DFT results

[r2SCAN+rVV10 with HSE06 band edges] 2D heterostructure MgCl2/HfS2: barrier height for electrons going from HfS2 to MgCl2 = 3.13 eV